B at an interstitial site in Si2ON2 (disilicon dinitride oxide) in Cmc21 was studied in DD-RSH-CAM (remark: a lower state may be missing; the carriers may be the host's own; a charge may not be stable; this method missed its lab check), where its lowest stable charge equals -3 e.